Simulation summary

PET-MAD-S 1.6 (machine-learned potential) run on Au2Ag8Zn in C2/m, (110) surface, 7.8 Å film finished: specific surface energy = 1.13 J m-2
HSE run on CaLaCuGa in F-43m, (110) surface, 7.7 Å film (remark: doubtful: it includes the strain energy of another functional's geometry) finished: specific surface energy = 0.82 J m-2
PET-OMAD-S (machine-learned potential) run on RuSn4 in Ccce, (110) surface, 11.0 Å film finished: specific surface energy = 0.84 J m-2
PET-OMat-S (machine-learned potential) run on Co2PtNi3 in R-3m, (0001) surface, 12.4 Å film finished: specific surface energy = 1.60 J m-2
r²SCAN run on InAl4Sb5 in I-4m2, (100) surface, 4.4 Å film finished: specific surface energy = 0.50 J m-2
r²SCAN run on (1 0 0)-oriented SrLaGaO4 surface in I4mm, No. 107, 7.7 Å film finished: specific surface energy = 1.17 J m-2
r²SCAN+rVV10 run on (1 1 0)-oriented Au2GaSn2 surface in Cmc2_1, No. 36, 8.1 Å film finished: specific surface energy = 0.74 J m-2
r²SCAN+D3(BJ) run on (1 0 0)-oriented CaYIr2Ga surface in Imm2, No. 44, 10.1 Å film finished: specific surface energy = 1.62 J m-2